DFT results

- monoclinic Zr3NiSi3 [C2/m]: r2SCAN+rVV10 (remark: doubtful: it includes the strain energy of another functional's geometry) E_form -1.0 eV per atom
- hexagonal Ta4CN3 [P-6m2]: GGA-PBEsol E_form -1.1 eV per atom
- tetragonal Pd8Te [I4/mmm]: HSE (remark: doubtful: it includes the strain energy of another functional's geometry) E_form -0.2 eV per atom
- orthorhombic La2Cu3Pd3Ni4 [Cmmm]: MACE-MPA-0 (machine-learned potential) E_form -0.4 eV per atom
- hexagonal Mg2Mo3O8 [P63mc]: r2SCAN+D3(BJ) (remark: doubtful: it includes the strain energy of another functional's geometry) E_form -2.4 eV per atom
- orthorhombic ordered NbAs0.375P0.625 [Pmm2]: optB86b-vdW (remark: doubtful: it includes the strain energy of another functional's geometry) E_form -0.9 eV per atom
- HfTiCr6C4N4 [P-1]: SevenNet-l3i5 (machine-learned potential) E_form -0.4 eV per atom
- orthorhombic Sc3SeS2 [Immm]: GGA-PBEsol E_form -1.9 eV per atom
- monoclinic InAlBSb3 [Cm]: r2SCAN+D3(BJ) E_form 0.1 eV per atom
- monoclinic Ga6P2As3Sb [Cm]: MACE-MPA-0 (machine-learned potential) E_form -0.3 eV per atom
- monoclinic ZrTiN [C2/m]: HSE (remark: doubtful: it includes the strain energy of another functional's geometry) E_form -1.3 eV per atom
- hexagonal La3MnGa3Ge2 [P-62m]: WC (remark: not the ground state; doubtful: it includes the strain energy of another functional's geometry) E_form -0.6 eV per atom
- monoclinic Ga6PNAs3Sb [Pm]: HSE (remark: doubtful: it includes the strain energy of another functional's geometry) E_form -0.3 eV per atom
- Cu2ZrTe3 [C2/m]: r²SCAN E_form -0.6 eV per atom
- trigonal CoAuCu4Sn6 [P-3m1]: HSE (remark: doubtful: it includes the strain energy of another functional's geometry) E_form 0.0 eV per atom
- rhombohedral Ca2LaZn2Ga2 [R-3m]: HSE (remark: doubtful: it includes the strain energy of another functional's geometry) E_form -0.5 eV per atom
- tetragonal Rb2PoCl6 [I4/m]: DFT-LDA (remark: doubtful: it includes the strain energy of another functional's geometry) E_form -1.6 eV per atom
- triclinic Sr2Ni3Pd3Sn [P1]: PET-OMat-S (machine-learned potential) E_form -0.3 eV per atom
- monoclinic Sb2SeTe2 [P2/m]: SG4 (remark: doubtful: it includes the strain energy of another functional's geometry) E_form -0.1 eV per atom
- tetragonal MnAl2Ga [P42/mnm]: DFT-LDA (remark: doubtful: it includes the strain energy of another functional's geometry) E_form -0.2 eV per atom
- triclinic NbReS4 [P-1]: r²SCAN (remark: doubtful: it includes the strain energy of another functional's geometry) E_form -0.9 eV per atom
- Ni3CdO7 [R-3]: GGA-PBEsol E_form -0.8 eV per atom
- tetragonal AgCu2MnSe4 [I-42m]: SOGGA (remark: doubtful: it includes the strain energy of another functional's geometry) E_form -0.1 eV per atom
- orthorhombic ordered Ba0.5Sr0.5PdPb3 [Amm2]: r²SCAN E_form -0.5 eV per atom